crystal, space group, theory, result
Cs2V4O9, "I-42d, No. 122", r2SCAN, net moment 0.00 μB per atom
AgCuHgSiS4, "Pc, No. 7", r2SCAN, energy of formation -0.46 eV per atom